HSE06 gives the complex formed by a substitutional Si impurity at the Hf site and a substitutional C impurity at the O site (Si_Hf–C_O) in monoclinic HfZrO4 (HZO) in #7 (atomically ordered alloy, global-minimum geometry for each charge state q) (remark: the supercell may bias an open shell's anisotropy; not checked against measurements) a shift of the defect formation energy on +1.5% hydrostatic volume change, q = +1, Fermi level pinned at the valence band maximum of -93 meV, a formation energy change ΔE_form at the VBM for defect charge +1 (uniaxial stress ∥ [100], -1% strain) of 14 meV and a formation energy change ΔE_form at the VBM for defect charge +1 (uniaxial stress ∥ [100], +1% strain) of -24 meV.
HSE06 predicts that the complex formed by an In monovacancy and a substitutional N impurity at the O site (V_In–N_O) in monoclinic InGaZnO4 (IGZO) in #10 (cation-ordered cell, minimum-energy defect configuration for every charge state) (remark: the supercell may bias an open shell's anisotropy; a charge isn't stable at this strain; not checked against measurements) has a shift of the defect formation energy on +1.5% hydrostatic volume change, q = +1, Fermi level pinned at the valence band maximum of -135 meV and a formation energy change ΔE_form at the VBM for defect charge +1 (uniaxial stress ∥ [100], -1% strain) of 23 meV.